Simulation summary

Slip by 1/3[2-1-10] on (01-10) in CoSn (P6/mmm) (between atomic planes 1.51 Å apart) was studied in r2SCAN, where its Burgers vector magnitude of the slip equals 5.239 Å.